With HISS, we obtain for interstitial hydrogen in amorphous indium hafnium oxide (In:Hf = 5:1) (mean over sites) (remark: a learned potential made the glass; not checked against measurements; some of its traps are shallow in r2SCAN, and may ionise in a larger cell) an E_rel of OH next to two trapped electrons (charge -1, hydride taken as zero) of -0.30 eV.